Simulation summary

crystal  symmetry  method  result
C$_4$H$_8$N$_2$O$_3$  P2$_1$/c  r²SCAN+rVV10  calculated E$_g$^dir 4.86 eV
RbIr(PO$_4$)$_2$  R$\bar{3}$  HSE06  calculated E$_g$^dir 1.20 eV
CaLaFeO$_4$  I4mm  HSE06  calculated E$_g$^dir 3.68 eV
NaLi$_2$BiBr$_6$  R3  r²SCAN+rVV10  calculated E$_g$^dir 3.87 eV; calculated SOC-corrected band gap 2.62 eV
In$_7$Te$_{10}$  R32  HSE06  calculated E$_g$^dir 1.73 eV; calculated SOC-corrected band gap 1.56 eV; calculated smallest direct gap including spin–orbit coupling (SOC) 1.56 eV
Cd3TeO6  P21/c  r2SCAN  calculated E$_g$^dir 1.37 eV; calculated SOC-corrected band gap 1.37 eV
BaMoO$_4$Cl  C2/m  HSE06  calculated E$_g$^dir 4.16 eV; calculated SOC-corrected band gap 4.04 eV
C$_{11}$H$_{20}$AuClN$_4$O  P$\bar{1}$  HSE06  calculated E$_g$^dir 4.01 eV; calculated SOC-corrected band gap 3.87 eV; calculated smallest direct gap including spin–orbit coupling (SOC) 3.94 eV